Simulation summary

Crystal & Case & Theory & Remark & Result \\
\hline
amorphous In-Zn-O with In:Zn = 1:5 & Zn atom (bonded to 4 O; 3.59 Å from the defect) (the higher in shift of 2 such) at an O vacancy (charge +2; the missing O was bonded to 1 In and 3 Zn; nearest metals Zn at 2.4 Å, Zn at 2.5 Å, Zn at 2.7 Å, Zn at 3.1 Å and In at 3.1 Å) & r2SCAN & not checked against measurements; a learned potential made the glass; includes a lasting rearrangement of the glass; without the cell's charged background, about 0.2 eV higher per unit of positive charge; with the core hole its sign may differ & initial-state Zn 1s core-level binding energy shift relative to the Zn average in the defect-free film 0.42 eV; initial-state contribution to the Zn 1s binding energy shift, referenced to the same atom with no defect present 0.23 eV \\
amorphous In-Zn oxide (In:Zn = 1:3) & Zn atom (bonded to 3 O and 1 H; to 4 O without the defect; 1.68 Å from the defect) at an O vacancy with one H 3.7 Å away (charge -1; as H on metal; the missing O was bonded to 4 Zn; the metals nearest to the vacant site are Zn at 1.3 Å, Zn at 1.7 Å, Zn at 1.7 Å, Zn at 2.8 Å and In at 3.3 Å) & r2SCAN & not checked against measurements; a learned potential made the glass; it may ionize in a larger cell; metals trap two of the electrons, and in HSE06 such forms are almost never as stable as charge +1; includes a lasting rearrangement of the glass; without the cell's charged background, about 0.2 eV higher per unit of positive charge; with the core hole its sign may differ & initial-state Zn 1s core-level binding energy shift relative to the Zn average in the defect-free film 0.21 eV; initial-state contribution to the Zn 1s binding energy shift, referenced to the same atom with no defect present 0.35 eV \\
a-InGaZnO (In:Ga:Zn = 1:3:6) & Zn atom (bonded to 5 O; 3.90 Å from the defect) at an O vacancy (charge 0; the missing O was bonded to 2 Ga and 1 Zn; nearest metals Ga at 1.0 Å, Ga at 2.0 Å, Zn at 2.4 Å, Zn at 3.1 Å and Zn at 3.6 Å) & r2SCAN & not checked against measurements; a learned potential made the glass; with the core hole its sign may differ & initial-state Zn 1s core-level binding energy shift relative to the Zn average in the defect-free film 0.10 eV; initial-state contribution to the Zn 1s binding energy shift, referenced to the same atom with no defect present -0.07 eV \\
amorphous Ga-Zn oxide (Ga:Zn = 1:1) & Zn atom (bonded to 4 O; 2.93 Å from the defect) at interstitial H (charge -1; as a hydroxyl; nearest metals Zn at 2.5 Å, Ga at 2.6 Å, Ga at 2.6 Å, Zn at 2.7 Å and Zn at 2.9 Å) & r2SCAN & not checked against measurements; a learned potential made the glass; metals trap two of the electrons; without the cell's charged background, about 0.2 eV higher per unit of positive charge; with the core hole its sign may differ & initial-state Zn 1s core-level binding energy shift relative to the Zn average in the defect-free film -0.14 eV; initial-state contribution to the Zn 1s binding energy shift, referenced to the same atom with no defect present -0.14 eV \\
amorphous Ga-Zn-O with Ga:Zn = 1:5 & Zn atom (bonded to 4 O; 2.71 Å from the defect) at interstitial H (charge -1; as H on metal; nearest metals Zn at 1.6 Å, Ga at 2.6 Å, Zn at 2.7 Å, Zn at 3.0 Å and Ga at 3.0 Å) & r2SCAN & not checked against measurements; a learned potential made the glass; usually not the lowest form at this charge; includes a lasting rearrangement of the glass; without the cell's charged background, about 0.2 eV higher per unit of positive charge; with the core hole its sign may differ & initial-state Zn 1s core-level binding energy shift relative to the Zn average in the defect-free film 0.01 eV; initial-state contribution to the Zn 1s binding energy shift, referenced to the same atom with no defect present 0.04 eV \\
amorphous In-Zn oxide (In:Zn = 1:2) & Zn atom (bonded to 4 O; 2.55 Å from the defect) at interstitial H (charge -1; as a hydroxyl; nearest metals Zn at 2.3 Å, In at 2.4 Å, Zn at 2.5 Å, Zn at 2.6 Å and In at 3.1 Å) & r2SCAN & not checked against measurements; a learned potential made the glass; it may ionize in a larger cell; metals trap two of the electrons, and in HSE06 such forms are almost never as stable as charge +1; includes a lasting rearrangement of the glass; without the cell's charged background, about 0.2 eV higher per unit of positive charge; with the core hole its sign may differ & initial-state Zn 1s core-level binding energy shift relative to the Zn average in the defect-free film -0.04 eV; initial-state contribution to the Zn 1s binding energy shift, referenced to the same atom with no defect present 0.19 eV \\
a-InGaZnO (In:Ga:Zn = 2:1:3) & Zn atom (neighbours O at 2.03, 2.05, 2.07, 2.09 and 2.19 Å; nearest metal In at 2.85 Å), pristine structure from quench run 6 & r2SCAN & not checked against measurements; a learned potential made the glass & initial-state Zn 1s core-level binding energy shift relative to the Zn average in the defect-free film -0.04 eV \\
amorphous Ga-Zn-O with Ga:Zn = 1:2 & Zn atom (bonded to 4 O; 3.70 Å from the defect) at an O vacancy with one H 2.1 Å away (charge +1; as H on metal; the missing O was bonded to 3 Ga; the metals nearest to the vacant site are Ga at 1.9 Å, Ga at 2.2 Å, Ga at 2.4 Å, Zn at 2.6 Å and Zn at 2.7 Å) & r2SCAN & not checked against measurements; a learned potential made the glass; without the cell's charged background, about 0.2 eV higher per unit of positive charge; with the core hole its sign may differ & initial-state Zn 1s core-level binding energy shift relative to the Zn average in the defect-free film -0.19 eV; initial-state contribution to the Zn 1s binding energy shift, referenced to the same atom with no defect present 0.15 eV \\